Simulation summary

[Si(C2H4NO2)2(OH)2](aq) + H2O ⇌ [Si(C2H4NO2)2(OH)3]⁻(aq) + H⁺(aq), ligand, in any protonation state: glycinate by LC-ωPBE-D3(BJ)/SMD//B3LYP-D4 with no outer waters and a literature proton hydration energy (remark: the same calculation in ωB97M-V/SMD missed its lab check; the method's mean absolute error on like measurements is 4.1 log units) => −log K_a at 25 °C 17.6
the aqueous equilibrium [ZrCl2(OH)2(H2O)2] ⇌ [ZrCl2(OH)3(H2O)]⁻ + H⁺ by ωB97M-V/C-PCM//B3LYP-D4 with no outer waters and a literature proton hydration energy (remark: the same calculation in ωB97M-V/SMD missed its lab check) => −log K_a at 25 °C 1.7
[TeO(OH)5]⁻ = [TeO2(OH)4]²⁻ + H⁺ (aqueous) by LC-ωPBE-D3(BJ)/SMD//B3LYP-D4 with no outer waters and a literature proton hydration energy (remark: the same calculation in ωB97M-V/SMD missed its lab check; the method's mean absolute error on like measurements is 4.1 log units) => −log K_a at 25 °C 17.3
formation of [Zn(NH3)(OH)(H2O)3]⁺(aq) from [Zn(NH3)(H2O)5]²⁺(aq) with release of H⁺ and H2O into solution by ωB97M-V/SMD//B3LYP-D4 with no outer waters and a literature proton hydration energy (remark: this method missed its lab check; the method's mean absolute error on like measurements is 4.1 log units) => −log K_a at 25 °C 6.7, standard Gibbs free energy change for the reaction at 25 °C 38.1 kJ/mol
the aqueous equilibrium [CuO(H2O)4]⁺ ⇌ [Cu(OH)3(H2O)] + H2O + H⁺ by LC-ωPBE-D3(BJ)/SMD//B3LYP-D4 with no outer waters and a literature proton hydration energy (remark: the same calculation in ωB97M-V/SMD missed its lab check; the method's mean absolute error on like measurements is 4.1 log units) => −log K_a at 25 °C 3.3
aqueous-phase deprotonation step [MoO2(C2H4NO2)(C2H5NO2)(OH)] → [MoO3(C2H4NO2)(C2H5NO2)]⁻ + H⁺, ligand, in any protonation state: glycinate by ωB97M-V/SMD//B3LYP-D4 with 12 explicit outer waters plus a DLPNO-CCSD(T) correction found without them (remark: the same calculation in ωB97M-V/SMD missed its lab check; the method's mean absolute error on like measurements is 1.9 log units) => −log K_a at 25 °C 1.9
reaction [InCl(H2O)5]²⁺ ⇌ [InCl(OH)(H2O)4]⁺ + H⁺ in aqueous solution by r2SCAN-D4/SMD//B3LYP-D4 with no outer waters and a literature proton hydration energy (remark: the same calculation in ωB97M-V/SMD missed its lab check; the method's mean absolute error on like measurements is 4.0 log units) => −log K_a at 25 °C 1.5
deprotonation of aqueous [Ga(C6H5N3)(H2O)5]³⁺ to give [Ga(C6H5N3)(OH)(H2O)4]²⁺ and H⁺, ligand, in any protonation state: benzotriazole by PBE0-D3(BJ)/SMD//B3LYP-D4 with no outer waters and a literature proton hydration energy (remark: the same calculation in ωB97M-V/SMD missed its lab check; the method's mean absolute error on like measurements is 4.1 log units) => −log K_a at 25 °C -1.5
the aqueous equilibrium [RuO(O2)(OH)2(H2O)] ⇌ [RuO(O2)(OH)3]⁻ + H⁺, ligand, in any protonation state: peroxide by r2SCAN-D4/SMD//B3LYP-D4 with no outer waters and a literature proton hydration energy (remark: the same calculation in ωB97M-V/SMD missed its lab check; the method's mean absolute error on like measurements is 4.0 log units; a ligand is largely a radical, so the oxidation state is only formal) => −log K_a at 25 °C 2.0
formation of [Fe(C2H4NO2)(OH)(H2O)3]⁺(aq) from [Fe(C2H5NO2)(OH)(H2O)4]²⁺(aq) with release of H⁺ and H2O into solution, ligand, in any protonation state: glycinate by r2SCAN-D4/SMD//B3LYP-D4 with 12 explicit outer waters (remark: the same calculation in ωB97M-V/SMD missed its lab check; the method's mean absolute error on like measurements is 2.6 log units) => −log K_a at 25 °C 0.8
the aqueous equilibrium [SiF2(OH)3]⁻ ⇌ [SiO2F2]²⁻ + H2O + H⁺ by DLPNO-CCSD(T)/CBS//B3LYP-D4 plus ωB97M-V/SMD solvation with no outer waters and a literature proton hydration energy (remark: the same calculation in ωB97M-V/SMD missed its lab check; the method's mean absolute error on like measurements is 4.4 log units) => −log K_a at 25 °C 25.5
reaction [Cu(C2H8N2)(H2O)3]²⁺ ⇌ [Cu(C2H8N2)(OH)(H2O)2]⁺ + H⁺ in aqueous solution, ligand, in any protonation state: ethylenediamine by r2SCAN-D4/SMD//B3LYP-D4 with 12 explicit outer waters (remark: the same calculation in ωB97M-V/SMD missed its lab check; the method's mean absolute error on like measurements is 2.6 log units) => −log K_a at 25 °C 5.2
the aqueous equilibrium C2H3O3⁻ ⇌ C2H2O3²⁻ + H⁺, ligand, in any protonation state: glycolate by PBE0-D3(BJ)/SMD//B3LYP-D4 with 12 explicit outer waters (remark: the method's mean absolute error on like measurements is 1.6 log units) => −log K_a at 25 °C 13.4
aqueous deprotonation reaction [CeF2(H2O)6]⁺ → [CeF2(OH)(H2O)3] + H⁺ + 2 H2O by r2SCAN-D4/SMD//B3LYP-D4 with 12 explicit outer waters (remark: the same calculation in ωB97M-V/SMD missed its lab check; the method's mean absolute error on like measurements is 2.6 log units; Ce's f orbital was held fixed, which can move it by several kJ/mol) => −log K_a at 25 °C 12.1
reaction [Ga(CH3N5)(OH)(H2O)4]²⁺ ⇌ [Ga(CH3N5)(OH)2(H2O)3]⁺ + H⁺ in aqueous solution, ligand, in any protonation state: 5-aminotetrazolate by ωB97M-V/SMD//B3LYP-D4 with 12 explicit outer waters (remark: this method missed its lab check; the method's mean absolute error on like measurements is 1.6 log units) => −log K_a at 25 °C 4.9, standard Gibbs free energy change for the reaction at 25 °C 28.2 kJ/mol
acid dissociation [Cu(C2H8N2)(H2O)]⁺ ⇌ [Cu(C2H8N2)(OH)] + H⁺ in water, ligand, in any protonation state: ethylenediamine by r2SCAN-D4/SMD//B3LYP-D4 with 12 explicit outer waters (remark: the same calculation in ωB97M-V/SMD missed its lab check; the method's mean absolute error on like measurements is 2.6 log units) => −log K_a at 25 °C 4.9
the aqueous equilibrium [Pd(C2H3N3)(H2O)3]²⁺ ⇌ [Pd(C2H3N3)(OH)(H2O)2]⁺ + H⁺, ligand, in any protonation state: 1,2,4-triazole by PBE0-D3(BJ)/SMD//B3LYP-D4 with 12 explicit outer waters (remark: the same calculation in ωB97M-V/SMD missed its lab check; the method's mean absolute error on like measurements is 2.2 log units) => −log K_a at 25 °C 3.6
[Si(H2SiO4)(OH)3]⁻ = [SiO(H2SiO4)(OH)2]²⁻ + H⁺ (aqueous), ligand, in any protonation state: silicate by ωB97M-V/C-PCM//B3LYP-D4 with no outer waters and a literature proton hydration energy (remark: the same calculation in ωB97M-V/SMD missed its lab check) => −log K_a at 25 °C 19.4
acid dissociation [Si(C2HO4)(OH)3(H2O)] ⇌ [Si(C2O4)(OH)3]⁻ + H2O + H⁺ in aqueous solution, ligand, in any protonation state: oxalate by ωB97M-V/SMD//B3LYP-D4 with 12 explicit outer waters (remark: this method missed its lab check; the method's mean absolute error on like measurements is 1.6 log units) => −log K_a at 25 °C -2.5, standard Gibbs free energy change for the reaction at 25 °C -14.4 kJ/mol
the aqueous equilibrium [Ga(NH3)2(H2O)4]³⁺ ⇌ [Ga(NH3)2(OH)(H2O)3]²⁺ + H⁺ by DLPNO-CCSD(T)/CBS//B3LYP-D4 plus ωB97M-V/SMD solvation with no outer waters and a literature proton hydration energy (remark: the same calculation in ωB97M-V/SMD missed its lab check; the method's mean absolute error on like measurements is 4.4 log units) => −log K_a at 25 °C -2.1
deprotonation of aqueous [In(C3H4N2)(H2O)5]³⁺ to give [In(C3H4N2)(OH)(H2O)4]²⁺ and H⁺, ligand, in any protonation state: imidazole by PBE0-D3(BJ)/SMD//B3LYP-D4 with 12 explicit outer waters (remark: the same calculation in ωB97M-V/SMD missed its lab check; the method's mean absolute error on like measurements is 2.2 log units) => −log K_a at 25 °C 4.0
acid dissociation [GeF2(OH)2(H2O)2] ⇌ [GeF2(OH)3]⁻ + H2O + H⁺ in aqueous solution by PBE0-D3(BJ)/SMD//B3LYP-D4 with no outer waters and a literature proton hydration energy (remark: the same calculation in ωB97M-V/SMD missed its lab check; the method's mean absolute error on like measurements is 4.1 log units) => −log K_a at 25 °C -4.4
deprotonation of aqueous [Co(C2H3N3)(H2O)5]³⁺ to give [Co(C2H3N3)(OH)(H2O)4]²⁺ and H⁺, ligand, in any protonation state: 1,2,4-triazole by PBE0-D3(BJ)/SMD//B3LYP-D4 with no outer waters and a literature proton hydration energy (remark: the same calculation in ωB97M-V/SMD missed its lab check; the method's mean absolute error on like measurements is 4.1 log units) => −log K_a at 25 °C -3.6
reaction [Fe(H2O)6]²⁺ ⇌ [Fe(OH)(H2O)5]⁺ + H⁺ in aqueous solution by ωB97M-V/C-PCM//B3LYP-D4 with no outer waters and a literature proton hydration energy (remark: the same calculation in ωB97M-V/SMD missed its lab check) => −log K_a at 25 °C 5.1